Computed values

According to r²SCAN+U, the (111) facet of Cu2Ta4O11 in C2/c, No. 15 has a surface energy γ of 1.19 J m-2.
At the r²SCAN level, the (130) facet of HfSn2O6 in Cmmm, No. 65 shows a surface energy γ of 1.47 J m-2.
According to r²SCAN, the (100) surface of Ca3TeO6 in P21/c (remark: perhaps lowered by a distortion) has a surface energy γ of 1.34 J m-2.
At the r²SCAN+rVV10 level, the (10-10) facet of Ga15PbSnSb15 in R3m, No. 160 (remark: perhaps lowered by a distortion) shows a surface energy γ of 0.76 J m-2.